Computed values

amorphous In-Ga-Zn oxide (In:Ga:Zn = 2:1:1), In atom (bonded to 6 O at 2.13 to 2.39 Å), defect-free, quenched sample 2
functional: HSE06 on r2SCAN geometries
remark: such values missed their lab check, which had only other elements; a learned potential made the glass
C_Q (e²qQ/h) of ¹¹⁵In: 150 MHz